WMoS4 in P-6m2, Sb substituting for Mo, under +2% of biaxial strain in the (0001) plane, 1 in 4 by LDA (remark: doubtful) => total magnetization of the cell 0.400 Bohr magnetons, maximum local spin moment 0.075 Bohr magnetons
ordered Sn0.5Ge0.5O2 in P21/c, no. 14, (010) surface plane, slab thickness = 9.4 Å by PBEsol => calculated smallest direct gap 1.275 eV
Ga3In2As3N2 in C2, no. 5 by PBE (remark: doubtful: it includes the strain energy of another functional's geometry) => formation enthalpy -0.1 eV/atom
AlGa3In2N6 in P3m1, no. 156 by PBEsol => calculated max. energy gap near EF 0.465 eV, calculated energy gap between occupied and unoccupied states 0.465 eV